Calculated properties

At the HSE06 on r2SCAN geometries level, the recoil ejection of Br from the surface of HBr/Si(100) at a coverage of 5.1 HBr per nm² (starting from the clean p(2×2) buckled-dimer surface) (PKA: outermost Br with 1 Br–Si bond to the surface, direction: outward normal, cell: 1.18 nm², temperature: 0 K) (remark: the same calculation in r2SCAN missed its lab check on differences between elements' cohesive energies) shows an energy cost of removing a neutral bromine atom with all atomic positions fixed of 3.62 eV.